Calculated properties

compound & case & method & remark & lower-bound log₁₀ uptake-rate ratio, TiSi2(001)/SiO2, at 150 °C & lower-bound log₁₀ uptake-rate ratio, TiSi2(001)/SiO2, at 250 °C & lower-bound log₁₀ uptake-rate ratio, TiSi2(001)/SiO2, at 350 °C & upper bound of the log10 uptake-rate ratio of TiSi2(001) to SiO2 at 150 °C & upper bound of the log10 uptake-rate ratio of TiSi2(001) to SiO2 at 250 °C & upper bound of the log10 uptake-rate ratio of TiSi2(001) to SiO2 at 350 °C \\
\hline
TiSi2(001) (C54, bare) vs. SiO2 (amorphous, 4.1 OH/nm²) & initial uptake of tricarbonyl(trimethylenemethane)ruthenium after the inhibitor 3-hexyne (100 Pa; a layer with a one-molecule gap in each cell wherever it stays), precursor at 10 Pa & transition-state theory on optB88-vdW//r2SCAN+rVV10 (no better than guessing on published processes) & r2SCAN+rVV10 missed its lab check on sticking probabilities; first steps on ideal surfaces, not a film's selectivity; one patch of a glass that a learned potential made; the limits are for a further step that takes 1 s or no time; the reference surface relaxed to a lower form; the slab has a lower form; this approach missed its lab check on selectivity; uptake on TiSi2(001) is rough & 3.6 & 0.2 & -2.0 & 4.6 & 6.9 & 8.7 \\